O12Re3Ru2 (No. 35); DFT-r2SCAN; density: 8.58 g/cm^3; E_hull (compound itself excluded from the hull): 90 meV per atom; cohesive energy per atom: 5.55 eV atom⁻¹; electronic density of states at the Fermi level N(EF): 0.14 per eV per atom
Al2MgRu (No. 225); DFT-r2SCAN; density: 5.05 g/cm^3; E_hull (compound itself excluded from the hull): 259 meV per atom; cohesive energy per atom: 4.11 eV atom⁻¹; electronic density of states at the Fermi level N(EF): 0.57 per eV per atom
Sc3ThZrCN4 (P21/m); DFT-r2SCAN; density: 6.64 g/cm^3; E_hull (compound itself excluded from the hull): 95 meV per atom; cohesive energy per atom: 6.81 eV atom⁻¹; electronic density of states at the Fermi level N(EF): 0.14 per eV per atom
Ag7Bi8CsF32 (No. 139); DFT-PBEsol; density: 7.07 g/cm^3; E_hull (compound itself excluded from the hull): 39 meV per atom
C6Hf5Ti (No. 123); DFT-r2SCAN; density: 11.53 g/cm^3; E_hull (compound itself excluded from the hull): 30 meV per atom; cohesive energy per atom: 7.89 eV atom⁻¹; electronic density of states at the Fermi level N(EF): 0.11 per eV per atom
Ge6LiMn6 (No. 191); DFT-r2SCAN; density: 6.93 g/cm^3; E_hull (compound itself excluded from the hull): 31 meV per atom; cohesive energy per atom: 3.56 eV atom⁻¹; electronic density of states at the Fermi level N(EF): 0.26 per eV per atom
CsLi2O4TiTl (No. 2); r²SCAN+rVV10; density: 5.34 g/cm^3; E_hull (compound itself excluded from the hull): 87 meV per atom; cohesive energy per atom: 4.76 eV atom⁻¹
Hf7Ni8Sb4Sn4 (No. 119); r²SCAN+rVV10; density: 10.18 g/cm^3; E_hull (compound itself excluded from the hull): 9 meV per atom; cohesive energy per atom: 5.51 eV atom⁻¹
Tl4MnRu3O14 (R-3m); DFT-r2SCAN; density: 8.90 g/cm^3; E_hull (compound itself excluded from the hull): -7 meV per atom; cohesive energy per atom: 4.34 eV atom⁻¹
CaRh3Ge2 (Imma); DFT-r2SCAN; density: 8.08 g/cm^3; E_hull (compound itself excluded from the hull): -1 meV per atom; cohesive energy per atom: 5.13 eV atom⁻¹; electronic density of states at the Fermi level N(EF): 0.36 per eV per atom
NaAlS2 (R-3m); r²SCAN+rVV10; density: 2.69 g/cm^3; E_hull (compound itself excluded from the hull): 21 meV per atom; cohesive energy per atom: 4.16 eV atom⁻¹
ZrW2N4 (Pbcn); DFT-r2SCAN; density: 10.75 g/cm^3; E_hull (compound itself excluded from the hull): -168 meV per atom; cohesive energy per atom: 6.96 eV atom⁻¹
Y5Sn4 (P63/mcm); DFT-r2SCAN; density: 6.14 g/cm^3; E_hull (compound itself excluded from the hull): 70 meV per atom; cohesive energy per atom: 4.56 eV atom⁻¹; electronic density of states at the Fermi level N(EF): 0.55 per eV per atom
Bi4KPtRh3Sr (No. 6); r²SCAN+rVV10; density: 10.02 g/cm^3; E_hull (compound itself excluded from the hull): 84 meV per atom; cohesive energy per atom: 4.02 eV atom⁻¹; electronic density of states at the Fermi level N(EF): 0.47 per eV per atom
BaCsFO6Ta2 (No. 123); DFT-r2SCAN; density: 6.92 g/cm^3; E_hull (compound itself excluded from the hull): -5 meV per atom; cohesive energy per atom: 6.52 eV atom⁻¹
AlGaTe2 (No. 160); DFT-r2SCAN; density: 4.53 g/cm^3; E_hull (compound itself excluded from the hull): 6 meV per atom; cohesive energy per atom: 3.21 eV atom⁻¹